Computed values

reaction H2* → 2 H* on Al-terminated Al3Ti(110) precovered with 21.4 H per nm², A = 1.4 nm² by optB88-vdW//rev-vdW-DF2 (remark: the same calculation in rev-vdW-DF2 missed its lab check on clean surfaces' barriers; the barrier may be too high, as the path starts above the reactants' lowest state; the layer rearranges into a higher form than its reference, and a lower one may exist; DFT didn't follow the whole path) => activation energy (Ea) relative to the adsorbed reactant state 1.64 eV, ETS relative to the gas-phase reactant 1.54 eV
dissociation step *OCCHCO → *CHCO + *CO on the (100) facet of Rh by r2SCAN+rVV10//rev-vdW-DF2 (remark: the same calculation in rev-vdW-DF2 missed its lab check) => activation energy (Ea) relative to the adsorbed reactant state 0.31 eV
surface step Hhfac(a) → hfac(a) + H(a) on an Ir(100) slab, Hhfac: hexafluoroacetylacetone (enol), hfac: hexafluoroacetylacetonate by r2SCAN+rVV10//rev-vdW-DF2 (remark: the same calculation in rev-vdW-DF2 missed its lab check) => activation energy (Ea) relative to the adsorbed reactant state 0.89 eV, ETS relative to the gas-phase reactant -2.17 eV
the reaction Ru(Me-amd)2* → Ru(CH3NC(CH3)NCH2)(Me-amd)* + H* on Ru(10-15), Me-amd: N,N'-dimethylacetamidinate by rev-vdW-DF2 (remark: this method missed its lab check; the barrier may be far too high, as the path may not begin at the reactant's lowest pose) => activation energy (Ea) relative to the adsorbed reactant state 0.77 eV
bond scission in adsorbed SiClI yielding SiI* + Cl* on the Ni/Si termination of NiSi(010) (Miller indices for b < a < c) by RPBE//rev-vdW-DF2 => activation energy (Ea) relative to the adsorbed reactant state 0.61 eV
O loss from MoOCl4* to give MoCl4* and O* on the Si-terminated (110) facet of Mo3Si already carrying 14.8 H adatoms per nm², A = 1.35 nm² by RPBE//rev-vdW-DF2 (remark: the layer rearranges into a higher form than its reference, and a lower one may exist; it may split as it lands; the saddle has no imaginary mode on a rigid slab; the saddle is mainly another motion than the bond's breaking) => activation energy (Ea) relative to the adsorbed reactant state 0.88 eV
dissociation of adsorbed cyclo[C(CH3)(SiI3)CHCHCHCH] into adsorbed MeCp and adsorbed SiI3 on Si-terminated ZrSi2(021), with axes c < a < b by rev-vdW-DF2 (remark: this method missed its lab check) => activation energy (Ea) relative to the adsorbed reactant state 0.98 eV, ETS relative to the gas-phase reactant -0.28 eV
N2O* dissociation to N2* and O* on the Mo(110) surface with 2.3 preadsorbed EtCp ligands per nm², A = 1.75 nm² by optB88-vdW//rev-vdW-DF2 (remark: the same calculation in rev-vdW-DF2 missed its lab check on clean surfaces' barriers; an adsorbed state may be short-lived; it may split as it lands) => activation energy (Ea) relative to the adsorbed reactant state 0.03 eV
the reaction NH2* → NH* + H* on Al-terminated Ni2Al3(10-11) by rev-vdW-DF2 (remark: this method missed its lab check) => activation energy (Ea) relative to the adsorbed reactant state 1.58 eV
the reaction Cu(hfac)2* → Cu(hfac)* + hfac* on Al-terminated θ-CuAl2(001) precovered with 1.6 CH3CH(CH2)CH3 per nm², 1.83 nm² cell, hfac: hexafluoroacetylacetonate by rev-vdW-DF2 (remark: this method missed its lab check on clean surfaces' barriers; the surface itself rearranges; an adsorbed state may be short-lived; it may split as it lands; the layer has a lower arrangement that the search missed; the saddle has no imaginary mode on a rigid slab) => activation energy (Ea) relative to the adsorbed reactant state 0.00 eV
fluorine transfer from adsorbed MoF3 to the Si-terminated (10-11) surface of hexagonal MoSi2 to form adsorbed MoF2 by rev-vdW-DF2 (remark: this method missed its lab check; the surface itself rearranges; a bond is so stretched that an adsorbate may be little more than its pieces; the saddle has no imaginary mode on a rigid slab; the path may not begin at the reactant's pose) => activation energy (Ea) relative to the adsorbed reactant state 0.17 eV
the reaction SiH3N(C(CH3)(NCH3))(CH3)* → Me-amd* + SiH3* on Co/Si-terminated CoSi2(110), Me-amd: N,N'-dimethylacetamidinate by RPBE//rev-vdW-DF2 (remark: it probably has a faster way to split; DFT didn't follow the whole path; the reactant is unbound in this method, so this means little) => activation energy (Ea) relative to the adsorbed reactant state 0.08 eV
formation of AlCl2* and Cl* from AlCl3* on the Al/Ir-terminated IrAl(110) slab at an initial coverage of 15.6 Ir* per nm², A = 1.02 nm² by r2SCAN+rVV10//rev-vdW-DF2 (remark: the same calculation in rev-vdW-DF2 missed its lab check on clean surfaces' barriers; an adsorbed state may be short-lived) => activation energy (Ea) relative to the adsorbed reactant state 0.27 eV
reaction ZrHBr3* → ZrBr3* + H* on Al-terminated D023-ZrAl3(110) by RPBE//rev-vdW-DF2 => activation energy (Ea) relative to the adsorbed reactant state 0.58 eV
cleavage of cyclo[CH(SiI)CHCHCHCH]* to cyclo[CH(Si)CHCHCHCH]* + I* on HfSi(210), Si termination, with axis lengths b < c < a by r2SCAN+rVV10//rev-vdW-DF2 (remark: the same calculation in rev-vdW-DF2 missed its lab check) => activation energy (Ea) relative to the adsorbed reactant state 0.28 eV
reaction Ni(CH2CHCH2)(Cp)* → Ni(CH2CHCH2)* + (Cp)* on Al/Ni-terminated NiAl(110) precovered with 12.8 Al per nm², A = 0.94 nm² by RPBE//rev-vdW-DF2 (remark: the surface itself rearranges; the barrier may be far too high, as the path may not begin at the reactant's lowest pose; the saddle has no imaginary mode on a rigid slab; DFT didn't follow the whole path) => activation energy (Ea) relative to the adsorbed reactant state 0.90 eV, reverse barrier height, Eb,rev, from products at infinite separation on the surface 2.55 eV
surface reaction N(CH3)2* → CH3NCH2* + H* over η2-CuAl(001) (Al/Cu termination, b < c < a setting) by r2SCAN+rVV10//rev-vdW-DF2 (remark: the same calculation in rev-vdW-DF2 missed its lab check; the barrier may be too low, as DFT didn't follow the whole path) => activation energy (Ea) relative to the adsorbed reactant state 0.82 eV
reaction CH4* → CH3* + H* on Al-terminated γ-TiAl(110) precovered with 10.2 CH3 per nm², A = 1.37 nm² by rev-vdW-DF2 (remark: this method missed its lab check on clean surfaces' barriers; the surface itself rearranges; the layer rearranges into a lower form than its reference; the layer has a lower arrangement that the search missed; counts from the reactant's rearranged layer; may include a further rebuilding of the surface) => activation energy (Ea) relative to the adsorbed reactant state 2.24 eV
elementary step Al(CH3)2Cl2* → Al(CH3)Cl2* + CH3* on RuAl(110) with mixed Al/Ru termination by rev-vdW-DF2 (remark: this method missed its lab check; a bond is so stretched that an adsorbate may be little more than its pieces; further bonds break past the saddle) => activation energy (Ea) relative to the adsorbed reactant state 0.06 eV
elementary step SiI2OCH(CH3)2* → SiIOCH(CH3)2* + I* at the Si/Ti-terminated (0001) surface of Ti5Si3 by rev-vdW-DF2 (remark: this method missed its lab check; the program warned about an electronic state; the barrier may be far too high, as the path may not begin at the reactant's lowest pose) => activation energy (Ea) relative to the adsorbed reactant state 0.58 eV
surface reaction SiH3Cl* → SiH2Cl* + H* on silicon-terminated tetragonal WSi2(112) precovered with 4.8 CH3/nm², A = 1.24 nm² by rev-vdW-DF2 (remark: this method missed its lab check on clean surfaces' barriers; the surface itself rearranges; the layer rearranges into a higher form than its reference, and a lower one may exist) => activation energy (Ea) relative to the adsorbed reactant state 1.34 eV, reverse barrier height, Eb,rev, from products at infinite separation on the surface 1.57 eV, ETS relative to the gas-phase reactant 1.11 eV
the reaction TiCpCl3* → TiCpCl2* + Cl* on Si-terminated C54-TiSi2(111) precovered with 5.1 I per nm², 1.36 nm² cell by RPBE//rev-vdW-DF2 (remark: the reactant is unbound in this method, so this means little) => activation energy (Ea) relative to the adsorbed reactant state 0.73 eV
reaction PtF6* → PtF5* + F* on Si-terminated PtSi(011) (axes b < a < c) precovered with 17.7 Pt per nm², A = 1.58 nm² by RPBE//rev-vdW-DF2 => activation energy (Ea) relative to the adsorbed reactant state 1.00 eV, ETS relative to the gas-phase reactant -1.70 eV, transition-state energy relative to that on the clean surface, both referenced to the gas phase 3.84 eV